Computed values

compound; space group; system; theory; result
B11 TiAu; -; uniaxial strain ε = +2.4% along [001]; rMS-RPBEl; "average DOS within approximately ±0.2 eV of the Fermi level 0.512 states/eV per atom; mean magnitude of the group velocity on the Fermi surface 4.413 10⁵ m/s; ΔE vs. the undeformed cell 3.127 meV atom⁻¹; uniaxial stress (tension positive) 2.610 GPa"
AlPOS₃; P1; -; DFT-LDA; V/N 19.6 Å³/atom